DFT results

Calculations on tetragonal Ba2Mn2Sb3Bi (I4mm) ((001) biaxial strain, ε = -1.5%) with PBE yield a strain normal to the (001) plane of 1.359 %.